Computed values

HCOO on Ir(211) (1.09 nm² of surface per periodic cell) was studied in optB88-vdW//rev-vdW-DF2 (remark: lies above a mixture of thinner and denser layers in rev-vdW-DF2), where its mean formation energy per adsorbate (6.4 per nm², against H2O(g), CH4(g) and H2(g)) equals 0.88 eV. Within rev-vdW-DF2, an adlayer of N(CH3)2 on Al-terminated Al3Ta(110) (1.4 nm² cell) (remark: not checked against measurements) is found to have a mean formation energy per adsorbate (5.7 per nm², against CH4(g), NH3(g) and H2(g)) of 1.31 eV. an adlayer of acac on Si-terminated CoSi2(111) (1.49 nm² cell, acac: acetylacetonate) was studied in RPBE//rev-vdW-DF2 (remark: not checked against measurements; the surface itself rearranges; the thin slab's top layer has slid), where its mean formation energy per adsorbate (4.7 per nm², against CH4(g), H2O(g) and H2(g)) equals 7.11 eV and its mean formation energy per adsorbate (5.4 per nm², against CH4(g), H2O(g) and H2(g)) equals 7.40 eV. Br/t-MoSi₂(112) adlayer system with atomic Br on the Si termination (1.24 nm² of surface per periodic cell) was studied in r²SCAN+rVV10//rev-vdW-DF2 (remark: not checked against measurements; the surface itself rearranges), where its mean formation energy per adsorbate (6.5 per nm², against Br2(g)) equals -1.85 eV, its mean formation energy per adsorbate (8.1 per nm², against Br2(g)) equals -1.70 eV and its mean formation energy per adsorbate (9.7 per nm², against Br2(g)) equals -1.46 eV. Within rev-vdW-DF2, an adlayer of atomic F on Al/Ir-terminated IrAl(110) (1.02 nm² cell) (remark: not checked against measurements; the surface itself rearranges; may be far too high, as forms that rebuild the surface were set aside) is found to have a mean formation energy per adsorbate (11.7 per nm², against F2(g)) of -3.44 eV and a mean formation energy per adsorbate (13.7 per nm², against F2(g)) of -3.45 eV. Within rev-vdW-DF2, an adlayer of atomic N on N-terminated ε-TaN(10-11) (1.12 nm² of surface per periodic cell) (remark: not checked against measurements) is found to have a mean formation energy per adsorbate (0.9 per nm², against N2(g)) of -1.55 eV, a mean formation energy per adsorbate (3.6 per nm², against N2(g)) of -1.49 eV and a mean formation energy per adsorbate (4.5 per nm², against N2(g)) of -1.16 eV. Within rev-vdW-DF2, atomic Cl adlayer on Si-terminated NiSi₂(111) (1.15 nm² of surface per periodic cell) (remark: not checked against measurements; the surface itself rearranges; may be far too high, as forms that rebuild the surface were set aside) is found to have a mean formation energy per adsorbate (12.2 per nm², against Cl2(g)) of -1.48 eV and a mean formation energy per adsorbate (13.0 per nm², against Cl2(g)) of -1.31 eV. an adlayer of atomic I on Co/Si-terminated CoSi(100) (1.17 nm² cell) was studied in optB88-vdW//rev-vdW-DF2 (remark: not checked against measurements; at best metastable in rev-vdW-DF2), where its mean formation energy per adsorbate (7.7 per nm², against I2(g)) equals -1.14 eV. an adlayer of HCOO on W(110) (1.14 nm² cell) was studied in r²SCAN+rVV10//rev-vdW-DF2 (remark: lies above a mixture of thinner and denser layers in rev-vdW-DF2), where its mean formation energy per adsorbate (2.6 per nm², against H2O(g), CH4(g) and H2(g)) equals -0.21 eV, its mean formation energy per adsorbate (3.5 per nm², against H2O(g), CH4(g) and H2(g)) equals -0.05 eV and its mean formation energy per adsorbate (5.3 per nm², against H2O(g), CH4(g) and H2(g)) equals -0.13 eV. Within rev-vdW-DF2, HCOO on Ru(0001) (1.02 nm² of surface per periodic cell) (remark: lies above a mixture of thinner and denser layers in rev-vdW-DF2) is found to have a mean formation energy per adsorbate (2.9 per nm², against H2O(g), CH4(g) and H2(g)) of 0.58 eV and a mean formation energy per adsorbate (3.9 per nm², against H2O(g), CH4(g) and H2(g)) of 0.57 eV. an adsorbed layer of N(CH₃)₂ on Si-terminated C54-TiSi₂(111) (1.36 nm² of surface per periodic cell) was studied in r²SCAN+rVV10//rev-vdW-DF2 (remark: not checked against measurements; the surface itself rearranges; may be far too high, as forms that rebuild the surface were set aside), where its mean formation energy per adsorbate (6.6 per nm², against CH4(g), NH3(g) and H2(g)) equals 1.98 eV, its mean formation energy per adsorbate (7.3 per nm², against CH4(g), NH3(g) and H2(g)) equals 2.20 eV, its mean formation energy per adsorbate (8.1 per nm², against CH4(g), NH3(g) and H2(g)) equals 2.56 eV and its mean formation energy per adsorbate (8.8 per nm², against CH4(g), NH3(g) and H2(g)) equals 3.15 eV. Within RPBE//rev-vdW-DF2, an adlayer of HCOO on Rh(111) (1.01 nm² cell) (remark: at best metastable in rev-vdW-DF2; a forced packing, past saturation) is found to have a mean formation energy per adsorbate (10.9 per nm², against H2O(g), CH4(g) and H2(g)) of 3.39 eV and a mean formation energy per adsorbate (11.9 per nm², against H2O(g), CH4(g) and H2(g)) of 3.83 eV. Within rev-vdW-DF2, CH₃C on Ti₅Si₃(0001) with mixed Si/Ti termination (1.44 nm² of surface per periodic cell) (remark: not checked against measurements; at best metastable in rev-vdW-DF2; a forced packing, past saturation; the program warned about an electronic state) is found to have a mean formation energy per adsorbate (9.7 per nm², against CH4(g) and H2(g)) of 2.00 eV. Within r²SCAN+rVV10//rev-vdW-DF2, C adlayer on the mixed Al/Co-terminated CoAl(110) surface (0.91 nm² of surface per periodic cell) (remark: not checked against measurements; the program warned about an electronic state; the slab's lower magnetic state isn't used) is found to have a mean formation energy per adsorbate (8.8 per nm², against CH4(g) and H2(g)) of 2.51 eV. CH₃C on NiSi(111) with mixed Ni/Si termination (1.16 nm² of surface per periodic cell) was studied in r²SCAN+rVV10//rev-vdW-DF2 (remark: not checked against measurements; the surface itself rearranges; may be too high, as it was run without spin), where its mean formation energy per adsorbate (6.9 per nm², against CH4(g) and H2(g)) equals 1.96 eV, its mean formation energy per adsorbate (8.6 per nm², against CH4(g) and H2(g)) equals 2.19 eV, its mean formation energy per adsorbate (9.5 per nm², against CH4(g) and H2(g)) equals 2.30 eV and its mean formation energy per adsorbate (10.4 per nm², against CH4(g) and H2(g)) equals 2.44 eV. Within r²SCAN+rVV10//rev-vdW-DF2, SiCl adlayer on the Si-terminated Mo₅Si₃ (110) facet (1.01 nm² of surface per periodic cell) (remark: not checked against measurements) is found to have a mean formation energy per adsorbate (8.0 per nm², against SiH4(g), HCl(g) and H2(g)) of -1.29 eV and a mean formation energy per adsorbate (9.0 per nm², against SiH4(g), HCl(g) and H2(g)) of -1.13 eV. Within optB88-vdW//rev-vdW-DF2, adsorbed layer of Cl atoms on Mo(321) (1.11 nm² of surface per periodic cell) is found to have a mean formation energy per adsorbate (0.9 per nm², against Cl2(g)) of -3.31 eV, a mean formation energy per adsorbate (3.6 per nm², against Cl2(g)) of -3.24 eV, a mean formation energy per adsorbate (5.4 per nm², against Cl2(g)) of -3.12 eV, a mean formation energy per adsorbate (7.2 per nm², against Cl2(g)) of -2.98 eV, a mean formation energy per adsorbate (9.0 per nm², against Cl2(g)) of -2.80 eV and a mean formation energy per adsorbate (10.8 per nm², against Cl2(g)) of -2.65 eV. adsorbed layer of N atoms on Ni(111) (0.85 nm² of surface per periodic cell) was studied in rev-vdW-DF2 (remark: not checked against measurements), where its mean formation energy per adsorbate (1.2 per nm², against N2(g)) equals -0.26 eV, its mean formation energy per adsorbate (4.7 per nm², against N2(g)) equals -0.25 eV, its mean formation energy per adsorbate (7.1 per nm², against N2(g)) equals -0.11 eV and its mean formation energy per adsorbate (18.9 per nm², against N2(g)) equals 1.30 eV. Within r²SCAN+rVV10//rev-vdW-DF2, an adlayer of atomic H on Al-terminated θ-CuAl2(001) (1.46 nm² cell) (remark: not checked against measurements) is found to have a mean formation energy per adsorbate (21.9 per nm², against H2(g)) of -0.07 eV. Within r²SCAN+rVV10//rev-vdW-DF2, an adlayer of WCp on Si-terminated tetragonal WSi2(112) (1.24 nm² cell) (remark: not checked against measurements; at best metastable in rev-vdW-DF2; a forced packing, past saturation) is found to have a mean formation energy per adsorbate (4.8 per nm², against W(s), CH4(g) and H2(g)) of 6.14 eV. Within rev-vdW-DF2, adsorbed layer of N atoms on Cu(111) (0.9 nm² of surface per periodic cell) (remark: the surface itself rearranges) is found to have a mean formation energy per adsorbate (4.4 per nm², against N2(g)) of 0.91 eV and a mean formation energy per adsorbate (6.7 per nm², against N2(g)) of 0.97 eV. Within rev-vdW-DF2, atomic C adlayer on Si-terminated Mo₃Si(110) (1.35 nm² of surface per periodic cell) (remark: not checked against measurements; the surface itself rearranges; lies above a mixture of thinner and denser layers in rev-vdW-DF2) is found to have a mean formation energy per adsorbate (5.9 per nm², against CH4(g) and H2(g)) of 2.29 eV and a mean formation energy per adsorbate (11.8 per nm², against CH4(g) and H2(g)) of 2.11 eV. Within optB88-vdW//rev-vdW-DF2, F adlayer on the mixed Al/Ni-terminated NiAl(110) surface (0.94 nm² of surface per periodic cell) (remark: not checked against measurements; the surface itself rearranges; at best metastable in rev-vdW-DF2) is found to have a mean formation energy per adsorbate (12.8 per nm², against F2(g)) of -3.98 eV. Within RPBE//rev-vdW-DF2, an adlayer of Cp on Si-terminated IrSi(011) (axes b < a < c) (1.57 nm² of surface per periodic cell) (remark: not checked against measurements) is found to have a mean formation energy per adsorbate (0.6 per nm², against CH4(g) and H2(g)) of 6.39 eV, a mean formation energy per adsorbate (1.3 per nm², against CH4(g) and H2(g)) of 6.38 eV, a mean formation energy per adsorbate (1.9 per nm², against CH4(g) and H2(g)) of 6.38 eV, a mean formation energy per adsorbate (2.5 per nm², against CH4(g) and H2(g)) of 6.38 eV, a mean formation energy per adsorbate (3.2 per nm², against CH4(g) and H2(g)) of 6.53 eV and a mean formation energy per adsorbate (3.8 per nm², against CH4(g) and H2(g)) of 6.69 eV.